Simulation summary

compound & symmetry & theory & result \\
\hline
Ag3(PF6)Cl2 & C2/m & r2SCAN shifted to the HSE06 gap & onset of direct absorption at 1 per μm 4.84 eV; calculated onset above band gap 1.20 eV; onset of direct absorption at 10 per μm 5.60 eV; direct absorption at 589 nm 0.00 per μm; efficiency of an ideal solar cell 0.5 μm thick by direct absorption 0.0 % \\
monoclinic (VO)$_2$F$_4$·3H$_2$O & C2/c, No. 15 & r2SCAN+U+rVV10 & electrons per atom (filled shells, F 2p) 5.6; band centre from the valence band top (filled shells, F 2p) -4.77 eV \\
hexagonal NbSeS & P$\bar{6}$m2, No. 187 & r2SCAN+rVV10 & interband ε2 (0.5 eV) 0.58; interband ε2 (0.75 eV) 1.6; interband ε2 (1 eV) 6.3; interband ε2 (1.25 eV) 6.0; interband ε2 (1.5 eV) 4.7; interband ε2 (2 eV) 5.1 \\
Sc8CS3 & R-3m & DFT (r2SCAN) & nearest neighbours (Sc–C) 2.29 Å; nearest neighbours (Sc–S) 2.50 Å \\
rhombohedral Sr$_2$YbPaO$_6$ & R$\bar{3}$m, No. 166 & r2SCAN shifted to the HSE06 gap & refractive index at long wavelengths 1.79; electronic permittivity 3.21; refractive index at 589 nm 1.81; birefringence at long wavelengths 0.029; birefringence at 589 nm 0.030; Abbe number 63 \\
MgSO4·11H2O & P-1 & r2SCAN+rVV10 & nearest neighbours (H–O) 0.97 Å; nearest neighbours (S–O) 1.47 Å; nearest neighbours (Mg–O) 2.04 Å \\
SrPdIn2 & Cmcm & DFT (r2SCAN) & mean Bader charge (Sr) 1.35 e; mean Bader charge (Pd) -1.08 e; mean Bader charge (In) -0.14 e \\
tetragonal LaAl$_2$Ge$_2$ & I4/mmm, No. 139 & DFT (r2SCAN) & interband ε2 (3 eV) 18; interband ε2 (5 eV) 8.7 \\
Y3Mg3PtCuAg & P-6 & DFT (r2SCAN) & plasma frequency 3.91 eV; rms Fermi velocity 4.02 ×10⁵ m/s; resistivity times mean free path 14.2 ×10⁻¹⁶ Ω m²; lowest plasma frequency 3.39 eV; highest plasma frequency 4.77 eV; resistivity times mean free path along best axis 9.19 ×10⁻¹⁶ Ω m² \\
monoclinic Ca$_2$FeVO$_6$ & P2$_1$/c, No. 14 & r2SCAN+U & elastic constant (C46) -0.9 GPa \\
cubic La$_3$Cu$_3$Bi$_4$ & I$\bar{4}$3d, No. 220 & r2SCAN+rVV10 & mean electron effective mass 0.30 electron masses \\
hexagonal Sc$_2$S & P6$_3$/mmc, No. 194 & DFT (r2SCAN) & field gradient Vzz (Sc) -1.78 ×10²¹ V/m²; field gradient's asymmetry (Sc) 0.00; quadrupole coupling size (Sc) 9.48 MHz; highest NQR line (Sc) 2.03 MHz; field gradient Vzz (S) 2.22 ×10²¹ V/m²; field gradient's asymmetry (S) 0.00 \\